Calculated properties

crystal & symmetry & case & method & remark & result \\
\hline
Te$_2$Se & P$\bar{3}$m1, #164 & - & LDA & doubtful & D(E) averaged from about 0.2 eV below to about 0.2 eV above E$_F$ 0.315 states/eV per atom \\
molybdenum phosphide (MoP) & P6$_3$/mmc, #194 & -2% biaxial strain in the (0001) plane & PBEsol & - & D(E) averaged from about 0.2 eV below to about 0.2 eV above E$_F$ 0.424 states/eV per atom; mean magnitude of the group velocity on the Fermi surface 6.060 10⁵ m/s; strain energy per atom 13.60 meV/atom; average in-plane stress (tensile positive) -7.933 GPa \\
LaZn$_2$GeC & Cmcm, #63 & +1.6% biaxial strain in the (001) plane & r2SCAN & - & mean atomic volume 17.9 Å³ per atom \\
InGa$_7$Se$_7$S & P3m1, #156 & +2% biaxial strain in the (0001) plane & r²SCAN+D3(BJ) & - & lattice constant a 3.838 Å; cell length c 31.85 Å; mass density 4.855 g/cm3; average nearest-neighbor distance 2.473 Å; shortest In nearest-neighbour distance 2.602 Å; longest In–neighbour distance in the first coordination sphere 2.611 Å \\
magnesium zinc hafnium oxide MgZnHfO$_4$ & Imma, #74 & - & r2SCAN & - & mean atomic volume 11.6 Å³ per atom \\
In$_4$P$_2$BiSb & Pm, #6 & Pm order with 83% unlike pairs & PBEsol & - & configurational energy (Pmm2 ordering taken as zero) 0.745 meV/atom \\
vanadium gallium carbide V$_6$Ga$_2$C & I4/mmm, #139 & -0.75% biaxial strain in the (100) plane & PBEsol & doubtful: the cells may differ in a second way, such as a distortion that only some of them made, so their differences needn't come from the stated change & D(E) averaged from about 0.2 eV below to about 0.2 eV above E$_F$ 0.791 states/eV per atom; strain energy per atom -0.308 meV/atom; average in-plane stress (tensile positive) -0.355 GPa \\
rubidium copper selenide RbCuSe & P6$_3$/mmc, #194 & - & TASK & - & effective mass of electrons 0.17 m_0 \\
Ti-V compound TiV$_5$ & P$\bar{3}$m1, #164 & - & RPA@r²SCAN & - & enthalpy of formation 0.03 eV atom⁻¹ \\
Cs-Li-Tl-Bi compound CsLiTlBi & R3m, #160 & - & r2SCAN & - & effective mass of electrons 0.28 m_0 \\
Rb2Sc2Bi2S & I4/mmm & - & r²SCAN+rVV10 & - & mean atomic volume 32.6 Å³ per atom \\
Ca2ScAgS4 & P2/m & -1.2% uniaxial strain along [100] & HSE06 & - & lattice constant a 6.596 Å; lattice constant b 3.930 Å; cell length c 6.867 Å; mass density 3.569 g/cm3; average nearest-neighbor distance 2.684 Å; shortest Ca nearest-neighbour distance 2.726 Å \\